Compound, Symmetry, Method, Field gradient Vzz (Mn) [×10²¹ V/m²], Field gradient's asymmetry (Mn), Quadrupole coupling size (Mn) [MHz], Highest NQR line (Mn) [MHz]
V5Cr6Mn, Cmmm, r²SCAN, -0.25, 0.20, 2.00, 0.594